Computed values

Within PBEsol ΔSCF on r²SCAN+rVV10 geometries, a surface Hf atom (bonded to 6 O and N; 1.6 Å below the surface's top heavy atom; one of 4 alike) of aminated monoclinic HfO2(001) (bridging NH2: 3.8 nm⁻², bridging OH: 3.8 nm⁻²) (remark: its lab check passed, but had no case like this; the surface is metastable, as it has a lower form; less sure for a transition metal in a compound) is found to have a core-level Hf 4f7/2 binding-energy shift (relative to the substrate's own line) of 0.02 eV.